DFT results

[HSE06] Li2HgSnTe4 (space group I-42m): calculated band gap = 1.27 eV
[an optimally tuned hybrid (PBE-based)] Pb2B2O5 (space group P1): tuned fraction of short-range exact exchange = 30.6 %, WF spread Ω for the orbital used to tune the hybrid = 0.89 Å²
[r²SCAN] ZnSiP2 (space group P-4m2), temperature: 300: lattice contribution to the thermal conductivity at 300 K, maximized over direction (Boltzmann equation, r2SCAN functional) = 45.53 W/(m·K), κ_L (avg., isotopically pure, 300 K, r2SCAN-BTE) = 41.22 W/(m·K), Γ_4ph/Γ_total of heat-carrying phonons at 300 K (r2SCAN, BTE) = 6.2 %, r2SCAN BTE mean free path Λ_50 at 50% thermal conductivity accumulation at 300 K = 313.1 nm, lattice thermal conductivity κ_a at 300 K from r2SCAN BTE calculations = 45.53 W/(m·K), phonon thermal conductivity along b at 300 K from r²SCAN Boltzmann transport calculations = 45.53 W/(m·K)
[r²SCAN] SrGe2O5 (space group Pbam): r2SCAN high-frequency relative permittivity = 3.71
[Meep, on r²SCAN+rVV10] Sc3Se3S (space group Pm-3m): WGP extinction ratio at 193 nm = 19.4 dB, 193 nm transmittance as a wire-grid polarizer = 27 %
[r²SCAN] Ba4Ta2O9 (space group P-6), (0001)-oriented surface (remark: may be polar): specific surface energy = 0.93 J/m2
[PBEsol] La4ZrN5 (space group I4): formation energy from the elements = -1.48 eV/atom
[HSE06] Mg3SeS2 (space group Cc): formation energy from the elements = -1.51 eV/atom
[r²SCANh] MgSnO3 (space group R3c): calculated band gap = 4.14 eV; vs measured: MgSnO3 (phase not stated): optical gap 3.38 eV (film, direct allowed, spray-deposited from 1:1 Mg:Sn solution, annealed at 500 C, Tauc plot)
[HSE06] Zn2Sn2AsP3 (space group C2): largest principal value of the lattice thermal conductivity tensor at 300 K (HSE06, phonon BTE) = 27.81 W/(m·K)
[r²SCAN+rVV10] Ca2WO5 (space group P2_1/c): B_0 = 128 GPa
[r²SCAN] TbFe2B2 (space group I4/mmm) (remark: 4f levels left out): calculated band gap = 0.00 eV